Task: estimate the GGA-PBEsol result for ZrNi2Ge (#194).
Answer: energy of formation -0.7 eV per atom

Q: What does mBEEF give for C14H10P2 (P21/c) (remark: doubtful: it includes the strain energy of another functional's geometry)?
A: The energy of formation is 0.0 eV per atom.

Q: What does r²SCAN give for Cu2ZnGaTe4 (I-4)?
A: The energy of formation is -0.3 eV per atom.

Q: What does rev-vdW-DF2 give for ZnSiS (P3m1)?
A: The energy of formation is -0.1 eV per atom.

Q: What does r²SCAN give for MgSc2Rh (#123)?
A: The energy of formation is -0.6 eV per atom.

Task: estimate the GGA-PBEsol result for Ca2YFe3O8 (#123) (remark: doubtful).
Answer: energy of formation -2.2 eV per atom

Q: What does r²SCAN give for FePtAs6 (C2/m)?
A: The energy of formation is -0.3 eV per atom.

Task: estimate the GGA-PBEsol result for Rb3LiAg2Bi2 (#6).
Answer: energy of formation -0.2 eV per atom